Simulation summary

When ordered Ba<sub>1.5</sub>Sr<sub>0.5</sub>NiH<sub>4</sub> [Amm2] is calculated with HSE06, the mean distance from Ba to its 8 nearest neighbours is 2.711 Å.

We ran PBEsol on AgBaCuO<sub>4</sub>Sr [Pmmm] and found that its mean distance from Ba to its 8 nearest neighbours is 2.747 Å.

When ordered Ba<sub>0.5</sub>Sr<sub>0.5</sub>Ag<sub>2</sub>SnS<sub>2</sub>Se<sub>2</sub> [P2] is calculated with HSE06, the mean distance from Ba to its 8 nearest neighbours is 3.415 Å and the mean distance from Sr to its 8 nearest neighbours is 3.323 Å.